Calculated properties

- Fr3PaTe8 in I-42m: r2SCAN+rVV10 protactinium 6d occupation number per atom 3.0, protactinium 5f occupation number per atom 1.7, centroid of the occupied Pa 5f PDOS (E_VBM = 0) -1.20 eV, tellurium 5s occupation number per atom 1.8, centroid of the occupied Te 5s PDOS (E_VBM = 0) -10.71 eV, tellurium 5p occupation number per atom 4.3
- La8CoNi2Ru in P2/m, no. 10: r2SCAN meta-GGA lanthanum 5d occupation number per atom 2.2, occupied La 5d band center relative to the Fermi level -1.60 eV, lanthanum 4f occupation number per atom 0.2, occupied La 4f band center relative to the Fermi level -1.63 eV, cobalt 3d occupation number per atom 7.9, occupied Co 3d band center relative to the Fermi level -1.71 eV